Calculated properties

1. MgCu2Zn4 [I4/mmm], (100) surface, 9.5 Å film: r²SCAN (remark: doubtful) density of states within about 0.2 eV of the Fermi level 0.231 states/eV per atom
2. ordered Ta2W0.5Mo0.5(110) surface [#123], 9.1 Å thick: r²SCAN+SOC density of states within about 0.2 eV of the Fermi level 0.838 states/eV per atom
3. TaZrHfS6 [#149]: HSE12s density of states within about 0.2 eV of the Fermi level 0.348 states/eV per atom
4. CuAgLa2 [#123]: HISS density of states within about 0.2 eV of the Fermi level 0.695 states/eV per atom, mean Fermi velocity 5.382 10⁵ m/s
5. MnCo8 [I4/mmm], (001) surface, 3.5 Å film: r²SCAN (remark: doubtful) density of states within about 0.2 eV of the Fermi level 0.599 states/eV per atom
6. Mn2SrC2(100) surface [#139], 7.1 Å thick: optB88-vdW density of states within about 0.2 eV of the Fermi level 0.777 states/eV per atom, spin polarisation near the Fermi level -32.46 %, largest spin moment on one atom 2.208 μB
7. AuPdSrAs2, slab model of the (100) surface, film thickness ~9 Å, plane indexed on the ordered lattice, Cu replacing the outermost Au atoms: r²SCAN density of states within about 0.2 eV of the Fermi level 0.372 states/eV per atom
8. Cu5Ag4, slab model of the (001) surface, approx. thickness: 12 Å, orientation: {531} (parent cubic basis), substitution: Al for outermost Ag: HSE03 density of states within about 0.2 eV of the Fermi level 0.294 states/eV per atom
9. AgZrHf(110) surface [#123], 4.5 Å thick: HSE density of states within about 0.2 eV of the Fermi level 0.943 states/eV per atom
10. TaCu5, (101) film, about 10 Å thick ({301} on the underlying tetragonal axes): HSE density of states within about 0.2 eV of the Fermi level 0.391 states/eV per atom
11. Cu3Ag7(110) surface [#123], 6.0 Å thick: GGA-PBEsol (remark: doubtful) density of states within about 0.2 eV of the Fermi level 0.252 states/eV per atom
12. Ni4CoFe(110) surface [#25], 4.0 Å thick: GGA-PBEsol density of states within about 0.2 eV of the Fermi level 1.280 states/eV per atom, largest spin moment on one atom 2.858 μB
13. Cr6ScGe6(10-11) surface [#191], 11.5 Å thick: LDA (remark: doubtful: the cells may be in different spin or electronic states, so their differences needn't come from the stated change) density of states within about 0.2 eV of the Fermi level 0.841 states/eV per atom
14. Ag2Y3Si4(010) surface [#12], 8.4 Å thick: LDA density of states within about 0.2 eV of the Fermi level 0.386 states/eV per atom
15. Pd2ZnIn2 [P4/mbm], (100) surface, 10.3 Å film: r²SCAN density of states within about 0.2 eV of the Fermi level 0.416 states/eV per atom
16. ordered Hf0.5Ti0.5TaGe(100) surface [#107], 3.8 Å thick: GGA-PBEsol density of states within about 0.2 eV of the Fermi level 1.398 states/eV per atom
17. Pt2RhB(100) surface [#59], 4.2 Å thick: HSE12s density of states within about 0.2 eV of the Fermi level 0.542 states/eV per atom
18. WB2(10-11) surface [#166], 12.3 Å thick: r²SCAN+SOC density of states within about 0.2 eV of the Fermi level 0.248 states/eV per atom
19. TiPdNiGa [F-43m]: vdW-DF-cx density of states within about 0.2 eV of the Fermi level 0.847 states/eV per atom, mean Fermi velocity 2.802 10⁵ m/s
20. V3N2 [R-3c], (0001) surface, 7.1 Å film: GGA-PBEsol density of states within about 0.2 eV of the Fermi level 0.891 states/eV per atom
21. SnCu3, slab model of the (0001) surface, t ≈ 8 Å, outermost Sn atoms replaced with Sb: AM05 density of states within about 0.2 eV of the Fermi level 0.372 states/eV per atom
22. MoTa2N3 [#189]: r²SCAN+SOC density of states within about 0.2 eV of the Fermi level 0.612 states/eV per atom
23. OsLaGe3(100) surface [#107], 8.8 Å thick: r²SCAN+D3(BJ) (remark: doubtful) density of states within about 0.2 eV of the Fermi level 0.465 states/eV per atom
24. GaPd2Sc(10-10) surface [#194], 11.1 Å thick: r²SCAN+SOC density of states within about 0.2 eV of the Fermi level 0.626 states/eV per atom
25. NiNbTa(100) surface [#70], 3.8 Å thick: r²SCAN (remark: doubtful: the average over energy may be far from the value at the Fermi level itself, and can even change the other way) density of states within about 0.2 eV of the Fermi level 1.194 states/eV per atom
26. Ni3Ge2(0001) surface [#166], 12.2 Å thick: SG4 density of states within about 0.2 eV of the Fermi level 0.615 states/eV per atom
27. Al3AuPt2Zr3(10-10) surface [#189], 17.7 Å thick: GGA-PBEsol density of states within about 0.2 eV of the Fermi level 0.590 states/eV per atom
28. PtTe5 [P2/m], (100) surface, 10.2 Å film: HISS density of states within about 0.2 eV of the Fermi level 0.460 states/eV per atom
29. Sn3Ni2(0001) surface [#194], 12.4 Å thick: HSE (remark: doubtful) density of states within about 0.2 eV of the Fermi level 0.366 states/eV per atom
30. Nb2HfSe6 [#12]: SG4 density of states within about 0.2 eV of the Fermi level 0.562 states/eV per atom
31. NiCo4Fe5(110) surface [#83], 8.8 Å thick: HSE density of states within about 0.2 eV of the Fermi level 0.228 states/eV per atom, spin polarisation near the Fermi level 10.44 %, largest spin moment on one atom 3.423 μB
32. Ni2YLaGe4(110) surface [#38], 5.9 Å thick: HSE density of states within about 0.2 eV of the Fermi level 0.295 states/eV per atom